Q: What does r2SCAN-D4//ωB97X-D3(BJ) give for the gas-phase dissociative ionization e⁻ + SeCl(NEtMe) → Se(NEtMe)⁺ + Cl + 2 e⁻ (remark: not checked against measurements)?
A: The thermochemical threshold Eth(0 K) is 10.19 eV.

Q: What does B2GP-PLYP-D3(BJ)//ωB97X-D3(BJ) give for gas-phase negative ion formation via e⁻ + SiHFI → SiHF⁻ + I (remark: not checked against measurements)?
A: The thermochemical threshold Eth(0 K) is 1.27 eV.

Task: estimate the ωB97M-V//ωB97X-D3(BJ) result for gas-phase negative ion formation via e⁻ + TaBr5 → TaBr4⁻ + Br (remark: not checked against measurements).
Answer: thermochemical threshold Eth(0 K) 0.39 eV

Q: What does ωB97M-V//ωB97X-D3(BJ) give for the process Re(O)H(g) + e⁻ → ReO(g) + H⁺(g) + 2e⁻ (remark: not checked against measurements; a ground state's spin is unsure; lacks the spin-orbit correction)?
A: The thermochemical threshold Eth(0 K) is 16.55 eV.

Q: What does ωB97M-V//ωB97X-D3(BJ) give for the gas-phase ion-pair formation e⁻ + HfF4(OMe2) → HfF3(OMe2)⁺ + F⁻ + e⁻ (remark: not checked against measurements)?
A: The thermochemical threshold Eth(0 K) is 9.28 eV.

Task: estimate the r2SCAN-D4//ωB97X-D3(BJ) result for the gas-phase dissociative electron attachment e⁻ + guan → CH3CHNC(N(CH3)2)NCH(CH3)2⁻ + CH3 (parent molecule: the neutral radical of the N,N'-diisopropyl-2-dimethylamidoguanidinato ligand) (remark: not checked against measurements).
Answer: thermochemical threshold Eth(0 K) 0.77 eV

Q: What does PBE0-D3(BJ)//ωB97X-D3(BJ) give for the gas-phase electron-impact dissociative ionization InCl(OH)2 + e⁻ → OH⁺ + InCl(OH) + 2e⁻ (remark: not checked against measurements)?
A: The thermochemical threshold Eth(0 K) is 16.29 eV.

Q: What does PBE0-D3(BJ)//ωB97X-D3(BJ) give for the gas-phase ion-pair formation e⁻ + CuCp(OH2) → Cu(OH2)⁺ + Cp⁻ + e⁻ (remark: not checked against measurements)?
A: The thermochemical threshold Eth(0 K) is 7.45 eV.